Simulation summary

When In5GaN6 (P2/m) is calculated with MACE-MPA-0 (machine-learned potential), the lowest optical phonon at the zone centre (negative if imaginary) is -39.56 cm⁻¹.
When K6B2As3P (P1) is calculated with PBEsol, the mean electronic relative permittivity is 4.761 and the long-wavelength refractive index (mean over directions) is 2.182.
When Sc2RuZn2 (I4/mmm) is calculated with HSE06 (remark: without LO-TO splitting), the top optical phonon is 319 cm-1.
We ran rVV10 on SnS2 (Fd-3m) and found that its lowest optical phonon at the zone centre (negative if imaginary) is 55.54 cm⁻¹.
We ran TM on LaRuGeN (P4/nmm) and found that its energy of formation is -0.9 eV/atom.
When HfAuCu4 (F-43m) (at 8 gigapascals) is calculated with PBEsol (remark: without LO-TO splitting), the top optical phonon is 375 cm-1.
We ran PET-OMAD-S (machine-learned potential) on MgHgS2 (R3m) and found that its volume is 24 Å³/atom.
When CoIrGe2 (Pmc21) is calculated with r2SCAN, the density is 11.75 g/cm³, the mean distance to the nearest neighbour is 2.371 Å, the lattice constant a is 3.178 Å, the lattice constant b is 6.323 Å, the lattice constant c is 5.578 Å and the mean distance from the Co site to its 6 nearest neighbours is 2.389 Å.
We ran HSE06 on Pt5Tl (Cmmm) and found that its density of states within about 0.2 eV of the Fermi level is 0.648 states/eV per atom.
We ran HSE06 on KCuI2 (I-42d) and found that its density is 3.964 g/cm³, its mean distance to the nearest neighbour is 2.871 Å, its lattice constant a is 7.915 Å, its lattice constant c is 9.532 Å and its mean distance from the I site to its 2 nearest neighbours is 2.657 Å.
We ran r2SCAN+SOC on SnSiP2 (I-42d) (keeping the ZnSiP2 lattice) and found that its density of states within about 0.2 eV of the Fermi level is 0.546 states/eV per atom.
We ran r2SCAN on calcium pyrovanadate (P-1) ((001) in-plane biaxial strain of -1%) and found that its volume is 13 Å³/atom.
When MgHg2Be2ZnS6 (Cm) is calculated with PBEsol, the energy of formation is -0.8 eV/atom.
When GaAl4Sb5 (I-4) is calculated with MACE-MPA-0 (machine-learned potential), the bulk modulus is 53 GPa.
We ran vdW-DF3-opt1 on VSn (I4/mmm) and found that its volume is 19 Å³/atom.
We ran MACE-MPA-0 (machine-learned potential) on Sc2Pd2Zn (Immm) and found that its bulk modulus is 89 GPa.
When Cu2InAuSn2 (P-4m2) is calculated with SevenNet-0 (machine-learned potential), the highest zone-centre vibration of the computed cell is 169.5 cm⁻¹ and the energy of mixing from CuInSn and CuAuSn in the P42/mmc structure is 1.686 meV/atom.
When Mo2RuIr5Al4 (I4/mmm) is calculated with HSE06 (remark: doubtful), the energy of mixing from MoIr3Al2 and MoRu3Al2 in the P4/mmm structure is -18.00 meV/atom.
When greenockite (cadmium(II) sulfide) (+1% [1-100] uniaxial strain) is calculated with r2SCAN, the mean transverse strain is -0.369 %.
When BiYF6 (Fm-3m) is calculated with LDA, the energy of formation is -3.4 eV/atom.
When NiAl3 (C2/m) is calculated with PBEsol (remark: without LO-TO splitting), the top optical phonon is 396 cm-1.
When Li2MgZnSb2 (P-4m2) is calculated with r2SCAN, the lowest optical phonon at the zone centre (negative if imaginary) is 71.13 cm⁻¹.
When Zr2RuHg (P4/mmm) is calculated with r2SCAN, the density of states within about 0.2 eV of the Fermi level is 0.639 states/eV per atom and the mean Fermi velocity is 3.664 10⁵ m/s.
When HfZr2O (Cmmm) (on the lattice of HfTi2O) is calculated with r2SCAN (remark: without LO-TO splitting), the top optical phonon is 649 cm-1.